First-principles data

VW2N3 (R32) by WC -> calculated band gap 0.00 eV
Sr$_2$CP$_2$ClBr (Cm) by DFT (PBEsol) -> formation energy -1.10 eV/atom
BeTe (P4$_2$/mnm) by HSE06 hybrid DFT (remark: doubtful: it includes the strain energy of another functional's geometry) -> formation energy -0.42 eV/atom
ordered Cd$_{0.5}$Zn$_{0.5}$Te (Pmm2), -2% (001) biaxial strain by bond-order (force field) (remark: without LO-TO splitting) -> highest zone-center phonon 240 cm-1
NaRhTe$_2$ (R-3m) by TM (remark: doubtful: the gap is so narrow that the bands may be inverted) -> electron effective mass 0.39 m_e
MgCd3S3Te (Pmn21) by DFT (PBEsol) (remark: doubtful) -> hole mass (harmonic mean over directions) 0.423 m_e
ordered Mg$_{0.2}$Cd$_{0.8}$S$_{0.6}$Te$_{0.4}$ (I-4m2) by DFT (PBEsol) -> lowest optical phonon at the zone centre (negative if imaginary) 30.51 cm⁻¹
MoSiN$_2$ (P3m1) by DFT (PBEsol) (remark: without LO-TO splitting) -> highest zone-center phonon 985 cm-1
TiO2(B) (C2/m), +0.5% uniaxial strain along [001] by DFT-LDA -> energy relative to the unstrained cell 0.194 meV/atom, uniaxial stress, positive in tension 1.091 GPa
Sr$_8$RuPt$_3$ (Pm-3m) by TM -> density of states within about 0.4 eV of the Fermi level 0.738 states/eV per atom
ordered Cd$_{0.75}$Zn$_{0.25}$Se (Cm) by DFT (PBEsol) -> volume 26.6 Å³/atom
CaMg$_2$P$_2$O$_8$ (P-3) by r2SCAN meta-GGA -> lowest optical phonon at the zone centre (negative if imaginary) 90.30 cm⁻¹, mean electronic relative permittivity 2.403, long-wavelength refractive index (mean over directions) 1.550, birefringence (extraordinary less ordinary index) 0.001